According to DFT-r2SCAN, intermetallic MgLa3In12 (P4/mmm) has a density of states within about 0.4 eV of the Fermi level of 0.409 states/eV per atom.
According to r2SCAN-L, Os substituting for Ru in Ba2MgRuO6 (Fm-3m) (1 in 4) (remark: not the ground state) has a density of states within about 0.4 eV of the Fermi level of 0.358 states/eV per atom, a spin polarisation near the Fermi level of 66.45 %, a net spin moment of the cell of 7.985 μB and a largest spin moment on one atom of 1.561 μB.
According to v2-sregTM, vanadium incorporated on the Ti sublattice in intermetallic Ti2Al5 (I4/mmm) (1-in-10 replacement) has a density of states within about 0.4 eV of the Fermi level of 0.692 states/eV per atom.
According to optB86b-vdW, Mo_Ta in C15 Cr2Ta (x_Mo = 25%) has a density of states within about 0.4 eV of the Fermi level of 1.195 states/eV per atom.
At the DFT (LDA) level, Ni_Al (10-fold site) in intermetallic Zr2Al3 (Fdd2) (1-in-18 replacement) shows a density of states within about 0.4 eV of the Fermi level of 0.654 states/eV per atom.
At the DFT (LDA) level, Pb substituting for Al in Sr2PdZnAl6 (R-3) (1 in 24) shows a density of states within about 0.4 eV of the Fermi level of 0.330 states/eV per atom.
At the MVS level, Zr2NiAsP (P63/mmc) shows a density of states within about 0.4 eV of the Fermi level of 0.261 states/eV per atom.
At the MS-PBEl level, neutral La_i in intermetallic La2Zn2In (P4/mbm) (cell size N_atoms = 30) shows a density of states within about 0.4 eV of the Fermi level of 0.775 states/eV per atom.
According to vdW-DF-C09, intermetallic Ta2TiNb3Pt2 (C2) has a density of states within about 0.4 eV of the Fermi level of 0.882 states/eV per atom.
According to HSE06+D3(BJ), hafnium zirconium niobium sulfide (Hf2Zr2NbS10) (P3m1) has a density of states within about 0.4 eV of the Fermi level of 0.155 states/eV per atom.
At the DFT-HSE06 level, a neutral Al vacancy in NbAuAl2 (P4/mmm) (32-atom cell) shows a density of states within about 0.4 eV of the Fermi level of 0.314 states/eV per atom.
According to DFT-PBEsol, Hf3Pd4 (R-3) has a density of states within about 0.4 eV of the Fermi level of 0.645 states/eV per atom.
At the DFT-HSE06 level, a neutral O vacancy (next to 4 La) in La6ZrO12 (R-3) (38-atom cell) shows a density of states within about 0.4 eV of the Fermi level of 0.716 states/eV per atom.
According to AM05, intermetallic Zr4CuGa (I422) has a density of states within about 0.4 eV of the Fermi level of 1.088 states/eV per atom.
At the BEEF-vdW level, intermetallic La2IrPt3Ga4 (P-4m2) shows a density of states within about 0.4 eV of the Fermi level of 0.590 states/eV per atom.
According to r2SCAN+SOC, Ge_Sb in hafnium titanium gallium antimonide (Hf3Ti7Ga3Sb3) (P-62m) (1-in-6 replacement) has a density of states within about 0.4 eV of the Fermi level of 0.672 states/eV per atom.